Simulation summary

Q: What does r²SCAN give for Sr2Sb2O7 (strontium pyroantimonate) (space group Imma) (under biaxial strain of -2.4% in the (001) plane)?
A: The volume is 13 Å³ per atom.

Q: What does SOGGA give for radium barium selenide (RaBaSe2) (space group R-3m) (remark: without LO-TO splitting)?
A: The top optical phonon is 132 cm⁻¹.

Task: estimate the r2SCAN+SOC result for Sc3InO (space group Pm-3m).
Answer: density of states within about 0.2 eV of the Fermi level 0.616 states/eV per atom

Task: estimate the N12 result for trirutile MgBi2O6 (ε_[001] = +2%, uniaxial).
Answer: calculated band gap 0.0 eV
Measurements on MgBi2O6 (P42/mnm) find a band gap of 1.8 eV (approximate, n-type conducting).

Task: estimate the HSE06 result for SiGe3O8 (space group P-4).
Answer: calculated smallest direct gap 6.199 eV

Q: What does N12 give for barium lead vanadium oxide (Ba2PbV6O18) (space group C222)?
A: The mean electron mass is 3.01 electron masses.

Q: What does MACE-MPA-0 (machine-learned potential) give for HfPtAg2 intermetallic (space group I4/mmm)?
A: The bulk modulus is 154 GPa.

Task: estimate the PBEsol result for NiAs-type magnesium selenide.
Answer: energy of formation -1.3 eV per atom
In the lab, MgSe (phase not stated) shows a formation enthalpy of -272.9 kJ/mol.

Q: What does HISS give for Pd2AgCu3 intermetallic (space group P4/mmm)?
A: The density of states within about 0.2 eV of the Fermi level is 0.150 states/eV per atom.

Q: What does rVV10 give for MoBr6 (space group R-3) (at 8 GPa)?
A: The volume is 24 Å³ per atom.

Q: What does HISS give for silver tin antimonide (AgSnSb2) (space group Cmmm)?
A: The calculated band gap is 0.0 eV.

Q: What does LDA give for BaZnAg3 (space group I4mm)?
A: The calculated band gap is 0.0 eV.

Task: estimate the LDA result for Br2ICl (space group C2/m).
Answer: mean electron mass 1.19 electron masses

Q: What does MACE-MPA-0 (machine-learned potential) give for TiCoPtGa (space group I-4m2)?
A: The bulk modulus is 184 GPa.

Task: estimate the LAK result for BaSn2O3 (space group Imma) (remark: doubtful: it includes the strain energy of another functional's geometry).
Answer: energy of formation -2.1 eV per atom

Task: estimate the HSE06 result for Rb2TiCl6 (rubidium hexachlorotitanate(IV)) (space group P-3m1).
Answer: calculated smallest direct gap 3.500 eV